When the MnP-type nickel monosilicide(001) surface in #62 (13.8 Å film) is calculated with PBEsol, the N(E) within ~0.2 eV of EF is 0.385 states/eV per atom.

We ran r2SCAN+SOC on a (010) thin film of ordered TaAs0.5P0.5 (about 8 Å thick ({100} on the underlying tetragonal axes), with Bi for the outermost As) and found that its N(E) within ~0.2 eV of EF is 0.389 states/eV per atom.

When tetragonal Ce1 Ir2 P2 in #129 is calculated with rev-vdW-DF2, the N(E) within ~0.2 eV of EF is 0.856 states/eV per atom.

We ran LDA on the (010) surface of FeB4 in Pnnm (10.5 Å film) and found that its N(E) within ~0.2 eV of EF is 0.305 states/eV per atom.

We ran r²SCAN on monoclinic Se4 Sn1 Ta1 in #10 and found that its N(E) within ~0.2 eV of EF is 0.390 states/eV per atom.

When hcp La in P63/mmc is calculated with r²SCAN, the N(E) within ~0.2 eV of EF is 1.723 states/eV per atom and the average Fermi velocity is 3.833 10⁵ m/s.

When a (0001) film of Ru (about 9 Å thick) is calculated with r²SCAN, the N(E) within ~0.2 eV of EF is 1.218 states/eV per atom.

We ran r²SCAN on the (010) surface of ZrSn2 in Fddd (4.8 Å film) and found that its N(E) within ~0.2 eV of EF is 0.640 states/eV per atom.

When orthorhombic Cu2 Ti1 in #63 is calculated with PBEsol, the N(E) within ~0.2 eV of EF is 0.556 states/eV per atom.

When NiAgAl2 in R-3m is calculated with WC, the N(E) within ~0.2 eV of EF is 0.374 states/eV per atom, the average Fermi velocity is 7.254 10⁵ m/s, the GH is 48.39 GPa, the polycrystalline Young's modulus (Hill) is 129.0 GPa, the c11 is 193.8 GPa and the c12 is 106.7 GPa.

When tetragonal As2 Ba1 Co2 in #139 is calculated with PBEsol, the N(E) within ~0.2 eV of EF is 0.937 states/eV per atom, the maximum local spin moment is 0.032 Bohr magnetons and the DOS spin polarization near EF is 11.94 %.

When a (10-10) thin film of molybdenum monophosphide (MoP) (about 8 Å thick, with C for the outermost P) is calculated with PBEsol, the N(E) within ~0.2 eV of EF is 0.625 states/eV per atom.

We ran PBEsol on the (100) surface of B11 TiAg in P4/nmm (8.6 Å film) and found that its N(E) within ~0.2 eV of EF is 0.856 states/eV per atom.

We ran PBE+D3(BJ) on trigonal Ag1 Au3 In1 in #156 and found that its N(E) within ~0.2 eV of EF is 0.332 states/eV per atom.

We ran PBE on the (001) surface of BaNi2As2 in C2/m (7.8 Å film) and found that its N(E) within ~0.2 eV of EF is 0.592 states/eV per atom.

When a 2D sheet of monoclinic S4 Ta1 Zr1 in #10 (4 layers) is calculated with PBE+D3(BJ), the N(E) within ~0.2 eV of EF is 0.367 states/eV per atom.

When the cubic Ag1 Li1 Mg2(110) surface in #225 (4.7 Å film) is calculated with WC, the N(E) within ~0.2 eV of EF is 0.585 states/eV per atom.

When the tetragonal ordered W0.6Mo0.4(110) surface in #139 (8.9 Å film) is calculated with PBEsol (remark: doubtful), the N(E) within ~0.2 eV of EF is 0.834 states/eV per atom.

We ran PBEsol on the orthorhombic Au1 C1 Sr2(001) surface in #63 (12.5 Å film) and found that its N(E) within ~0.2 eV of EF is 0.883 states/eV per atom.

We ran PBE on the orthorhombic Ag2 Cu1 Sn1(100) surface in #31 (4.6 Å film) and found that its N(E) within ~0.2 eV of EF is 0.497 states/eV per atom.

We ran WC on monoclinic ordered Ge0.75Sn0.25 in #12 and found that its N(E) within ~0.2 eV of EF is 0.075 states/eV per atom.

We ran PBE on the orthorhombic Al4 Ta1 Ti1(010) surface in #38 (7.9 Å film) and found that its N(E) within ~0.2 eV of EF is 0.670 states/eV per atom.

When the (001) surface of CoNiSi4 in C2/m (19.2 Å film) is calculated with WC, the N(E) within ~0.2 eV of EF is 0.280 states/eV per atom.

We ran RPBE on the orthorhombic Co2 Pd1 Pt1(110) surface in #47 (8.7 Å film) and found that its N(E) within ~0.2 eV of EF is 1.264 states/eV per atom, its DOS spin polarization near EF is -72.87 % and its maximum local spin moment is 1.991 Bohr magnetons.

We ran PBEsol on the (010) surface of NiCu3 in C2/m (5.0 Å film) (remark: doubtful) and found that its N(E) within ~0.2 eV of EF is 0.560 states/eV per atom.

When monoclinic Hf2 S6 V1 in #12 is calculated with PBE+D3(BJ), the N(E) within ~0.2 eV of EF is 0.477 states/eV per atom, the DOS spin polarization near EF is 94.12 % and the maximum local spin moment is 0.981 Bohr magnetons.

When the tetragonal Co1 Nb1 Ni1 Si2(100) surface in #119 (7.1 Å film) is calculated with PBE, the N(E) within ~0.2 eV of EF is 0.905 states/eV per atom.

When the rhombohedral Co1 Rh1(10-10) surface in #166 (5.3 Å film) is calculated with PBE, the N(E) within ~0.2 eV of EF is 1.487 states/eV per atom, the DOS spin polarization near EF is -43.06 % and the maximum local spin moment is 2.075 Bohr magnetons.

We ran LDA (VWN) on the fcc gold(111) surface (14.2 Å film) and found that its N(E) within ~0.2 eV of EF is 0.299 states/eV per atom.

We ran PBEsol on the (010) surface of PdSe2 in Pa-3 (9.5 Å film) and found that its N(E) within ~0.2 eV of EF is 0.407 states/eV per atom.

When a (110) thin film of Ag1 Sc1 (about 10 Å thick) is calculated with PBEsol, the N(E) within ~0.2 eV of EF is 1.081 states/eV per atom.

When the α-molybdenum diboride(11-20) surface (9.1 Å film) is calculated with r²SCAN, the N(E) within ~0.2 eV of EF is 0.452 states/eV per atom.